[DFT-r2SCAN] Si(OH)2F2 in P21/c: cell volume per atom = 8.1 Å3/atom
[DFT-r2SCAN] zinc phosphorus triselenide in P-31m: m*_DOS,e = 0.21 m0, electron effective mass in the lightest direction = 0.15 m0, heaviest principal electron mass = 0.46 m0, interband spacing to the next-higher band at the electron band edge = 1.06 eV, hole density-of-states effective mass = 1.01 m0, mh* along the lightest direction = 0.42 m0
[r2SCAN+rVV10] TlLaCd2Se4 in P-3m1: average electron effective mass = 0.18 m0
[DFT-r2SCAN] CaCu5-type lanthanum pentanickel: ρ = 8.56 g cm⁻³, E_compound − E_competing phases = -33 meV per atom, cohesive energy (E_coh) = 4.77 eV atom⁻¹, total density of states (TDOS) at EF = 0.70 per eV per atom [lab value: density = 8.3 g/cm³]
[DFT-r2SCAN] GeSb2Se4 in R-3m: electronic part of the relative permittivity (εel) = 22.84
[DFT-r2SCAN] AcPdBi in P63mc: ρ = 10.43 g cm⁻³, cohesive energy (E_coh) = 4.33 eV atom⁻¹, total density of states (TDOS) at EF = 0.077 per eV per atom
[DFT-r2SCAN] La3MgON3 in R3m: cell volume per atom = 17.4 Å3/atom
[DFT-r2SCAN] CsBO(OH)2 in Cmm2: computed E_gap = 5.15 eV
[HSE06+D3] Sn2SeS in Pmc21: cell volume per atom = 24.5 Å3/atom
[DFT-r2SCAN] hafnium nitride iodide in Pmmn: energy separation to the next band at the valence band maximum = 0.25 eV, minimum energy separation to the next conduction band for states near the CBM = 1.53 eV, smallest energy separation to the next band among states near the valence band maximum = 0.20 eV, r²SCAN mean in-plane hole mass = 0.32 m0
[DFT-r2SCAN] Pd2NbIn in Fm-3m: cell volume per atom = 16.9 Å3/atom
[r2SCAN+rVV10] Ti2TcCu in Fm-3m: cell volume per atom = 14.4 Å3/atom